α-cristobalite SiO2(101) slab bearing 4.9 single silanols (≡Si-OH) per square nanometer of surface, band of the O-H stretch of hydrogen-bonded OH bonded to Si (one mode per cell) at the reacting site after the step Zr-O-H* + HfCl4 → Zr-O-HfCl3* + HCl (earlier: ZrCl4 binds at O-H and loses Cl as HCl, then H2O replaces the grafted group's Cl with OH, releasing HCl (three times)), slab model with a cell area of 1.6 nm² by rev-vdW-DF2 (remark: not checked against measurements; the product may have lower forms) => IR intensity per cell with the field normal to the surface 140 km/mol
amorphous In-Ga-Zn oxide (In:Ga:Zn = 1:1:2), Ga atom (bonded to 4 O and 1 H; to 4 O without the defect; 1.78 Å from the defect) at an O vacancy with one H 3.1 Å away (charge -1; as H on metal; the missing O was bonded to 2 Ga and 1 Zn; the metals nearest to the vacant site are In at 1.8 Å, Zn at 2.1 Å, Ga at 2.7 Å, In at 3.0 Å and Ga at 3.1 Å) by HSE06 on r2SCAN geometries (remark: such values missed their lab check; a learned potential made the glass; it may ionize in a larger cell; metals trap two of the electrons, and in HSE06 such forms are almost never as stable as charge +1) => C_Q (e²qQ/h) of ⁷¹Ga 23.1 MHz